Calculations on ScInAl2N4 (P2/m) with OFR2 yield a mean atomic volume of 10.1 Å³ per atom.
With DFT (r2SCAN), we obtain for Ag2CuAsO4 (P1) a formation energy per atom of -0.77 eV/atom.